Computed values

We ran r2SCAN+rVV10 on BaGeTe2 (space group C2/c) and found that its ∂Eg/∂p is -73.1 meV/GPa, its calculated bandgap volume deformation potential αV is 1.78 eV, its calculated volume deformation potential of the minimum direct band gap is 0.62 eV and its inverse volume compressibility is 24.4 GPa.
When Pd2Sn2Y (space group #129) is calculated with DFT-r2SCAN, the Bader partial charge averaged over Y sites is 1.76 e, the Bader partial charge averaged over Pd sites is -0.99 e and the Bader partial charge averaged over Sn sites is 0.11 e.
We ran DFT-r2SCAN on CoSnTi4 (space group #124) and found that its average Bader volume of Ti is 14.0 Å3, its average Bader volume of Co is 20.3 Å3 and its average Bader volume of Sn is 26.3 Å3.
When CuGaMg2Se4 (space group #121) is calculated with DFT-r2SCAN, the absolute value of eQV_zz/h at the magnesium nucleus is 1.65 MHz, the Mg NQR frequency ν_NQR (highest line) is 0.495 MHz, the EFG Vzz (Ga) is 0.57 ×10²¹ V/m², the asymmetry parameter of the electric field gradient at Ga is 0.00, the absolute value of eQV_zz/h at the gallium nucleus is 2.36 MHz and the Ga NQR frequency ν_NQR (highest line) is 1.18 MHz.
We ran DFT-r2SCAN on Nb2CoIr9 (space group P4/mmm) and found that its formation energy is -0.42 eV per atom.
When Au4PdPt4 (space group #139) is calculated with DFT-r2SCAN, the EFG Vzz (Pd) is -1.72 ×10²¹ V/m², the asymmetry parameter of the electric field gradient at Pd is 0.00, the absolute value of eQV_zz/h at the palladium nucleus is 27.5 MHz and the Pd NQR frequency ν_NQR (highest line) is 8.26 MHz.
We ran r2SCAN+rVV10 on In2Te5 (space group #12) and found that its average electron effective mass is 0.35 m0.
We ran DFT-r2SCAN on ScPt6Ga (space group P4/mmm) (remark: metallic, and in good metals electrons carry most of the heat) and found that its Pugh's ratio B/G is 2.78, its longitudinal speed of sound is 4.41 km s⁻¹, its vt is 2.18 km s⁻¹, its mean acoustic wave velocity is 2.44 km s⁻¹, its T_Debye is 293 K and its κL,min is 0.79 W/m·K.
When K2Ho2US6 (space group C2/m) is calculated with r2SCAN+rVV10 shifted to the HSE06 gap (remark: 4f levels left out), the direct absorption edge (α = 1 μm⁻¹) is 2.86 eV, the calculated onset–gap separation (E_onset − E_gap) is 0.03 eV, the direct absorption edge (α = 10 μm⁻¹) is 4.59 eV, the direct optical absorption coefficient α at λ = 589 nm is 0.00 per μm and the theoretical maximum power conversion efficiency of a 0.5 μm thick solar cell from direct absorption is 3.3 %.
We ran DFT-r2SCAN on Ga3Hf3IrNi2 (space group #189) and found that its resistivity × MFP, worst axis is 68.9 ×10⁻¹⁶ Ω m².
When BPdPt (space group #31) is calculated with DFT-r2SCAN (remark: metallic, and in good metals electrons carry most of the heat), the Pugh's ratio B/G is 3.93, the longitudinal speed of sound is 4.52 km s⁻¹, the vt is 1.97 km s⁻¹, the mean acoustic wave velocity is 2.23 km s⁻¹, the T_Debye is 282 K and the κL,min is 0.85 W/m·K.
We ran DFT-r2SCAN on C2IrZr4 (space group #63) and found that its Bader partial charge averaged over Zr sites is 1.67 e, its Bader partial charge averaged over Ir sites is -2.43 e and its Bader partial charge averaged over C sites is -2.13 e.
When K2TiOSe2 (space group C2/m) is calculated with r2SCAN+rVV10, the Bader partial charge averaged over K sites is 0.82 e, the Bader partial charge averaged over Ti sites is 1.91 e, the Bader partial charge averaged over O sites is -1.17 e and the Bader partial charge averaged over Se sites is -1.19 e.
We ran DFT-r2SCAN on recoil-free γ-ray resonance absorption by iridium-193 in Cu2IrTi3 (space group #65) and found that its isomeric shift of iridium referred to Ir metal is 1.75 mm/s.
We ran DFT-r2SCAN on Nb5V (space group #12) and found that its Bader partial charge averaged over Nb sites is -0.04 e and its Bader partial charge averaged over V sites is 0.18 e.
We ran DFT-r2SCAN on AlCa2Pd3 (space group #166) and found that its average Bader volume of Ca is 13.5 Å3, its average Bader volume of Pd is 24.9 Å3 and its average Bader volume of Al is 11.2 Å3.